{"compound": "ordered Ba₀.₇₅Sr₀.₂₅Mg", "space_group": "No. 123", "system": "neutral magnesium vacancy defect (Vac_Mg) (14-fold site), 32-atom simulation cell", "method": "HSE06 hybrid DFT", "electronic density of states near the Fermi level (within about 0.4 eV) [states/eV per atom]": 0.856}
{"compound": "ScAgGa", "space_group": "No. 187", "system": "neutral hydrogen at an interstitial site (Hᵢ), 36-atom simulation cell", "method": "r2SCAN+SOC", "electronic density of states near the Fermi level (within about 0.4 eV) [states/eV per atom]": 0.532}
{"compound": "Ru₂P₃N", "space_group": "No. 6", "method": "OFR2", "electronic density of states near the Fermi level (within about 0.4 eV) [states/eV per atom]": 0.181, "enthalpy of mixing ΔH_mix from the Pnnm end members RuN₂ and RuP₂ [meV atom⁻¹]": 139.9}
{"compound": "Ba₃RuFe₂O₉", "space_group": "No. 164", "system": "osmium on the iron site (Os_Fe), 1-in-4 replacement", "method": "DFT (PBEsol)", "remark": "doubtful", "electronic density of states near the Fermi level (within about 0.4 eV) [states/eV per atom]": 0.372, "spin polarization P close to the Fermi level [%]": -22.27, "total spin magnetic moment of the cell [μ_B]": 14.27, "highest spin moment of any atom [μ_B]": 3.565}
{"compound": "GeBiTe₃", "space_group": "No. 2", "system": "neutral tellurium vacancy defect (Vac_Te) (3-fold site), 30-atom simulation cell", "method": "HSE06 hybrid DFT", "electronic density of states near the Fermi level (within about 0.4 eV) [states/eV per atom]": 0.417}
{"compound": "TiRuRhIn", "space_group": "F-43m", "method": "r2SCAN+rVV10", "electronic density of states near the Fermi level (within about 0.4 eV) [states/eV per atom]": 0.227}
{"compound": "ScHfGa₆", "space_group": "No. 123", "system": "neutral scandium on the gallium site (Sc_Ga) (next to 8 Ga and 4 Hf), 32-atom simulation cell", "method": "HSE06 hybrid DFT", "electronic density of states near the Fermi level (within about 0.4 eV) [states/eV per atom]": 0.316}
{"compound": "W₂VSnS₈", "space_group": "No. 8", "system": "tantalum on the tungsten site (Ta_W) (site 1 of 2), 1-in-4 replacement", "method": "DFT-LDA", "electronic density of states near the Fermi level (within about 0.4 eV) [states/eV per atom]": 0.565, "spin polarization P close to the Fermi level [%]": -2.36, "total spin magnetic moment of the cell [μ_B]": 0.562, "highest spin moment of any atom [μ_B]": 0.263}
{"compound": "Sr₂IrPt₃Ge₄", "space_group": "No. 21", "system": "lanthanum on the strontium site (La_Sr), 1-in-6 replacement", "method": "HSE06 hybrid DFT", "electronic density of states near the Fermi level (within about 0.4 eV) [states/eV per atom]": 0.324}
{"compound": "Ti₄Ni₂P₃", "space_group": "No. 38", "system": "tantalum on the titanium site (Ta_Ti) (site 1 of 3), 1-in-16 replacement", "method": "HSE06 hybrid DFT", "electronic density of states near the Fermi level (within about 0.4 eV) [states/eV per atom]": 0.349}
{"compound": "PdCu2Sn2", "space_group": "P-6m2", "system": "Zn substituting for Pd, 1 in 6", "method": "DFT (PBEsol)", "electronic density of states near the Fermi level (within about 0.4 eV) [states/eV per atom]": 0.335}
{"compound": "Ti₂C", "space_group": "No. 141", "method": "DFT (PBEsol)", "electronic density of states near the Fermi level (within about 0.4 eV) [states/eV per atom]": 0.523}
{"compound": "Mo5Si3", "space_group": "C2/c", "system": "Hf substituting for Mo (15-fold site), 1 in 20", "method": "SOGGA", "electronic density of states near the Fermi level (within about 0.4 eV) [states/eV per atom]": 0.594}
{"compound": "Ag₇Cu₂", "space_group": "No. 12", "system": "neutral copper on the silver site (Cu_Ag) (site 2 of 4), 36-atom simulation cell", "method": "BEEF-vdW", "electronic density of states near the Fermi level (within about 0.4 eV) [states/eV per atom]": 0.278}
{"compound": "La₂Pt₃As", "space_group": "No. 69", "system": "bismuth on the arsenic site (Bi_As), 1-in-6 replacement", "method": "vdW-DF2", "electronic density of states near the Fermi level (within about 0.4 eV) [states/eV per atom]": 0.494}
{"compound": "Ta₄AlSi", "space_group": "No. 124", "method": "HSE03", "electronic density of states near the Fermi level (within about 0.4 eV) [states/eV per atom]": 0.482}